Computed values

trigonal GeBi4Te7 (P-3m1), at p = 4 GPa by r²SCAN => electron effective mass 0.05 electron masses; vs experiment: GeBi4Te7 (P-3m1): electron mass 0.27 m_e (conductivity mass, strongly degenerate n-type, reflectivity)
CdZnS2 (P3m1) by PBE => electron effective mass 0.14 electron masses